Simulation summary

Compound & System & Functional & Remark & Rice–Wang ΔW$_{sep}$ per antisite atom, antisite on the TiN fracture surface (negative = embrittling) [eV] \\
\hline
Si substituting for Co at the B20 CoSi(001)/Ti-terminated TiN(111) coincidence interface & one antisite atom per 1.15 nm², matched at 6:15 surface cells, rotated by 0°, TiN strained by 1.5% and -2.4% & RPBE & the same calculation in r2SCAN missed its lab check; an idealized interface, with no sites tried inside the TiN; the interface was relaxed in a higher electronic state; the conductor would break within itself first & -0.62 \\